Calculated properties

| crystal | system | functional | remark | hafnium 4f7/2 core-electron binding energy shift (ΔCEBE) from the same level in the substrate [eV] | initial-state Hf 4f7/2 chemical shift referenced to the substrate signal [eV] | relaxation contribution to the Hf 4f7/2 chemical shift with respect to the substrate peak [eV] |
|---|---|---|---|---|---|---|
| bare monoclinic HfO2(-111) | surface Hf atom (bonded to 6 O, and to F of the adsorbate; 1.2 Å below the adsorbate-free surface's top heavy atom) beside intact adsorbed SF6, coverage 0.76 per nm² | r²SCAN ΔSCF on r²SCAN+rVV10 geometries | its lab check passed, but had no case like this; less sure for a transition metal in a compound | 0.28 | 0.20 | 0.08 |